C11b NbSi₂ in I4/mmm, No. 139, (100) face, 4.9 Å film | PBE | E_surf: 2.2 J m-2
inverse Heusler Mn₂RuSi, (110) face, 4.1 Å film | PBE | WF: 4.3 eV
monoclinic WMoSe₄ in C2/m, No. 12, two-dimensional (2D) nanosheet, 2 layers | r2SCAN+D3(BJ) | energy of cleavage: 0.5 J m-2
Ru, (0001) face, 12.9 Å film | PBEsol | density of states N(E) averaged over approximately E_F ± 0.2 eV: 1.005 states/eV per atom
hexagonal KNi₂In₉ in P6/mmm, No. 191, neutral indium vacancy defect (next to 8 In and 2 Ni), 24-atom cell | PBEsol | density of states N(E) averaged over approximately E_F ± 0.4 eV: 0.353 states/eV per atom
scheelite-type RbTcO₄, (001) face, 13.1 Å film | PBE | E_vac − E_CBM: 3.8 eV
YTaO4 in P2/c, (010) surface, 16.1 Å film | PBE0@PBE | E_vac − E_CBM: 2.3 eV
tetragonal LaAuSb₂ in P4/nmm, No. 129, (100) face, 4.4 Å film | PBEsol (remark: doubtful: it includes the strain energy of another functional's geometry) | E_surf: 1.0 J m-2